cesium silver fluoride (CsAgF3) in No. 221 was studied in r²SCAN, where its calculated bandgap equals 0.00 eV.
cesium indium zirconium selenide (CsInZrSe3) in No. 63 was studied in the learned potential PET-MAD, at its own relaxed structure and not DFT's, where its equilibrium volume predicted by a machine-learned interatomic potential equals 35.08 Å³ per atom, its formation energy from a machine learning potential at its own optimized geometries equals -1.280 eV atom⁻¹ and its MLIP energy above competing phases (MLIP-relaxed structures) equals 80 meV atom⁻¹.
potassium copper fluoride (K3Cu4F12) in No. 107 was studied in r²SCAN, where its calculated bandgap equals 0.00 eV.
Within r2SCAN+rVV10, CsNaRu2O6 in P-31m is found to have a formation energy from the elements of -1.42 eV atom⁻¹.
2H-SnS2 in P-3m1 was studied in derived from the RPA on formation and cohesion (on PBEsol's orbitals), where its RPA formation energy per S atom equals -0.78 eV.
NiVO(PO4) in C2/c was studied in r²SCAN, where its mass density equals 4.23 g/cm3 and its cohesive energy of the solid equals 5.59 eV atom⁻¹.
yttrium iridium boride (YIr3B) in No. 221 was studied in r²SCAN, where its magnetic moment per atom equals 0.00 μB per atom.
CuIn5Se8 in P-42m was studied in r2SCAN+rVV10, where its bulk modulus equals 37 GPa.
uranium tantalum carbide (U2TaC3) in No. 166 was studied in the free ion's multiplets, where its 300 K effective moment of the f-block ion in the free-ion limit equals 3.7 μ_B.
Within r2SCAN+rVV10, BaCl2O2Si in No. 194 is found to have a formation energy from the elements of -2.99 eV atom⁻¹.
Within r²SCAN, the Li-Mn-Ga compound Li2Mn5Ga5 in No. 164 is found to have a shear modulus of 36 GPa and a Young's modulus (Y) of 92 GPa.
Within r²SCAN, ScIrSn in P-62m is found to have a formation energy from the elements of -0.86 eV atom⁻¹.
copper iron sulfide (Cu4FeS5) in No. 82 was studied in PBE, where its formation energy from the elements equals -0.28 eV atom⁻¹.
Within r2SCAN+rVV10, platinum technetium chloride (PtTcCl6) in No. 12 is found to have a magnetic moment per atom of 0.00 μB per atom.
LuSI in R-3m was studied in PBE, where its mass density equals 5.57 g/cm3, its energy relative to competing phases equals 68 meV atom⁻¹ and its cohesive energy of the solid equals 4.54 eV atom⁻¹. As measured, LuSI (hexagonal) has a density of 5.7 g/cm³ (X-ray density).
Within r2SCAN+rVV10, Mg2S4Si in No. 82 is found to have a V/N of 21.9 Å³ per atom.
HgAl2O4 in Fd-3m was studied in PBE, where its magnetic moment per atom equals 0.00 μB per atom.
Within r2SCAN+rVV10, rubidium nickel chromium chloride (RbNiCrCl6) in No. 146 is found to have a calculated bandgap of 1.63 eV.
HScSe in No. 187 was studied in derived from diffusion Monte Carlo on cohesion (with LDA's fixed nodes, against r2SCAN), where its reduction in cohesive energy by diffusion Monte Carlo equals 0.06 eV atom⁻¹.
Within r²SCAN, Na3PS2Se2 in No. 18 (gap: G0W0, wavelength: 365, thickness: 500) is found to have a calculated Kane energy at the minimum direct band gap of 0.01 eV.
Within r²SCAN, Ba2FeTiO6 in R3m is found to have a calculated lowest direct bandgap of 1.11 eV.
Within DD-RSH-CAM, pure-silica chabazite (silicon dioxide) is found to have a calculated bandgap of 12.06 eV. Measurements on SiO2 (amorphous, fused silica) find a band gap of 9.0 eV (298 K).
Within r2SCAN+rVV10, Cs2CoO3 in Cmcm is found to have a mass density of 4.75 g/cm3, an energy relative to competing phases of 25 meV atom⁻¹ and a cohesive energy of the solid of 4.01 eV atom⁻¹.
cesium lutetium antimonide (Cs3Lu5Sb6) in No. 22 was studied in r2SCAN+rVV10, where its formation energy from the elements equals -0.80 eV atom⁻¹.